Compound & System & Method & Remark & C_Q (e²qQ/h) of ¹⁷O [MHz] & EFG tensor asymmetry \\
\hline
amorphous In-Zn-O with In:Zn = 5:1 & O atom (of a hydroxyl; neighbours In at 2.16 Å (which has 6 O), In at 2.25 Å (5 O); H at 0.981 Å; 0.98 Å from the defect) at interstitial H (charge +1; as a hydroxyl; nearest metals In at 2.6 Å, In at 2.6 Å, In at 2.6 Å, In at 2.8 Å and In at 3.4 Å) & HSE06 on r²SCAN geometries & such values missed their lab check; a learned potential made the glass & -5.30 & 0.85 \\